Calculated properties

RPBE on r2SCAN geometries gives a recoiling As atom in GaAs in F-43m (bonded to 4 Ga, 144-atom cell at 0 K, kicked along [-0.2 -1 -0.57], 29° from pointing at a bonded neighbour, on a line that passes 1.2 Å from the Ga atom 2.1 Å ahead, one trajectory after a recoil of 22.6 eV) (remark: not checked against measurements) a potential energy over the perfect crystal's (at the trajectory's highest frame) of 16.52 eV. LC-ωPBE-D3(BJ)/SMD//B3LYP-D4 with no outer waters predicts that the aqueous half-reaction [SnF3(OH)3]²⁻ + 2 H⁺ + 2 e⁻ ⇌ [SnF3(OH)]²⁻ + 2 H2O (remark: the same calculation in ωB97M-V/SMD missed its lab check; the method's mean absolute error on like measurements is 0.44 V) has a standard reduction potential vs SHE of -0.15 V. ωB97M-V//ωB97X-D3(BJ) predicts that the gas-phase dissociation Ti(NEtMe)2⁺ (rearranged) → Ti(NEtMe) + NEtMe⁺ (rearranged) (remark: not checked against measurements; a ground state's spin is unsure) has a dissociation energy at 0 K of 3.46 eV. r2SCAN gives TiN (titanium nitride) in Fm-3m, #225 (under a constant hydrostatic tension of 2 GPa, in shear on (110) along [1-10], other stresses relaxed, stress and strain counted from the hydrostatic state) (remark: past the first instability in r2SCAN) a volume change (at 14% shear strain) of 3.1 %, a volume change (at 17.5% shear strain) of 4.7 %, a volume change (at 21% shear strain) of 6.5 % and a volume change (at 24.5% shear strain) of 8.5 %.